Calculated properties

Calculations on tetragonal Sc2IrSn (#123) with r2SCAN meta-GGA yield a heat of formation of -0.84 eV per atom. Calculations on tetragonal Ti2CrPt2CuAl2 (#115) with r2SCAN meta-GGA yield a mean atomic volume of 14.1 Å3/atom. With r2SCAN meta-GGA, we obtain for K2CdPt2O6 (C2/m) an electron density-of-states effective mass of 3.2 m₀, a N_c at 300 K of 1.4e+20 cm^-3, a splitting between the lowest and second-lowest conduction bands of 0.42 eV, a hole effective mass of 2.3 m₀, a m*_DOS,h of 2.9 m₀ and an effective valence band density of states (300 K) of 1.2e+20 cm^-3. Calculations on Lu2FeB6 (Pbam) with r2SCAN meta-GGA yield an average interband contribution to Im(ε) in the 800–2500 nm range of 17.